Computed values

Sn2PtTe3S2Se (P3m1) | r²SCAN+rVV10 | density of states at the Fermi energy: 0.282 states/eV per atom
ordered In₀.₁₂₅Ga₀.₈₇₅P (P3m1), +1% biaxial strain in the (0001) plane | revPBE | theoretical electronic band gap: 0.97 eV
BBe₂H₂KO₃ (R32) | SevenNet-l3i5 (machine-learned potential) | stiffness matrix element C44: 16.52 GPa | Hill-averaged Poisson ratio: 0.243 | polycrystalline P-wave velocity: 7.722 km/s | aggregate shear-wave velocity VS: 4.498 km/s | elastic Debye temperature θD: 643.7 K
antifluorite K₂Se (Fm3̄m) | DFT-LDA (remark: doubtful) | mh* (harmonic average over directions): 2.533 m_e
CSn3O8 (R3m) | SevenNet-l3i5+D3(BJ) (machine-learned potential) | lowest optical phonon frequency at Γ (imaginary shown as negative): -209.4 1/cm
HfO₆Pb₂Sn (P4/mmm) | GGA-PBEsol | lowest optical phonon frequency at Γ (imaginary shown as negative): -113.1 1/cm
FeNi₅ (P3̄m1), at 2 GPa | GGA-PBE | electronic density of states near the Fermi level (within about 0.2 eV): 1.364 states/eV per atom | spin polarization ratio near the Fermi energy: -74.13 % | maximum spin magnetic moment on a single atom: 2.531 Bohr magnetons
ordered Sc₀.₅Al₀.₅N (P4̄m2) | MACE-MPA-0+D3(BJ) (machine-learned potential) | enthalpy of formation: -1.53 eV per atom
Ba₂F₂Fe₂OS₂ (I4/mmm) | RPBE | electronic density of states near the Fermi level (within about 0.2 eV): 0.338 states/eV per atom | spin polarization ratio near the Fermi energy: -63.47 % | maximum spin magnetic moment on a single atom: 3.475 Bohr magnetons
AlGaIn₂N₄ (P3m1), P3m1 order with 20% unlike pairs | GGA-PBE | theoretical electronic band gap: 0.47 eV
I₂O₅ (P2₁/c), +3% biaxial strain in the (010) plane, other dimensions held | vdW-DF-C09 | theoretical electronic band gap: 2.53 eV
SrCaCu2Sb2 (P-3m1) | GGA-PBE (remark: doubtful) | electronic density of states near the Fermi level (within about 0.2 eV): 0.068 states/eV per atom
HfCr2N3 (I4/mmm) | DFT-LDA | magnetic moment: 0.91 μ_B/atom
MoP₃TaW (R3) | SevenNet-0 (machine-learned potential) | stiffness matrix element C44: 97.81 GPa | Hill-averaged Poisson ratio: 0.364 | polycrystalline P-wave velocity: 5.435 km/s | aggregate shear-wave velocity VS: 2.515 km/s | elastic Debye temperature θD: 342.4 K
CuO (P6₃/mmc), at 1.5 GPa | GGA-PBE | theoretical electronic band gap: 0.00 eV
BrCdI, sheet | GGA-PBE | lowest optical phonon frequency at Γ (imaginary shown as negative): 54.69 1/cm
ClLiO₆Pd (P312) | GGA-PBE (remark: without LO-TO splitting) | ω_max(Γ): 688 1/cm
Cl₆PbTi (R3) | PBE+D3(BJ) | lowest optical phonon frequency at Γ (imaginary shown as negative): 33.84 1/cm | average high-frequency dielectric constant: 4.486 | mean long-wavelength refractive index: 2.118
InN₆Sc₅ (C2/m) | GGA-PBEsol | theoretical electronic band gap: 0.59 eV
γ-GaSe, +1% biaxial strain in the (0001) plane | PBE+D3(BJ) | mh* (harmonic average over directions): 0.167 m_e | strain energy per atom: 1.427 meV per atom | ⟨σ∥⟩ (tension positive): 1.042 GPa [experiment: GaSe (phase not stated): hole mass 0.5 m_e (density-of-states, approximate value, p-type, Hall constant)]
Cl₂Li₅N (R3̄m), -0.75% uniaxial strain along [1-100] | PET-MAD-S 1.6 (machine-learned potential) | strain energy per atom: 0.198 meV per atom | uniaxial stress σ (positive in tension): -0.632 GPa
Ca₂MnO₆Ti (P4/mmm) | DFT-LDA (remark: not the ground state) | magnetic moment: 0.30 μ_B/atom
KSc3VP4 (P-43m), +2.4% biaxial strain in the (001) plane | GGA-PBEsol | electronic density of states near the Fermi level (within about 0.2 eV): 1.073 states/eV per atom | strain energy per atom: 4.906 meV per atom | ⟨σ∥⟩ (tension positive): 1.242 GPa
ordered Sn₀.₅Si₀.₅ (I2₁2₁2₁) | PET-OMat-S (machine-learned potential) | energy relative to the Pmma ordering: -27.35 meV per atom